Calculated properties

* C8H26Al2N4 (P-1), (001) in-plane biaxial strain of -1%: HSE06+D3 a-axis lattice constant 6.013 Å, b-axis length 6.765 Å, cell length c 8.576 Å, density 1.185 g cm⁻³, ⟨dNN⟩ 1.179 Å, distance from carbon to the closest atom in its first coordination shell 1.090 Å